Computed values

ordered Co₃Ga₂Sn₀.₅Ge₁.₅ [C2]
functional: PET-OMat-S (machine-learned potential)
Voigt–Reuss–Hill shear modulus: 51.33 GPa
Young's modulus (Voigt–Reuss–Hill average): 135.7 GPa
highest Γ-point phonon frequency of the simulation cell: 289.5 cm^-1
ΔE_mix vs. Immm Co₃Ga₂Ge₂ and Immm Co₃Ga₂Sn₂: 8.620 meV atom⁻¹
Poisson's ratio (Voigt–Reuss–Hill average): 0.322
polycrystalline longitudinal sound velocity: 4.865 km s⁻¹

GaTi [I4₁/amd], (001)-oriented surface, 14.4 Å thick layer
functional: SCAN+rVV10
remark: doubtful: it includes the strain energy of another functional's geometry
surface energy γ: 1.74 J/m^2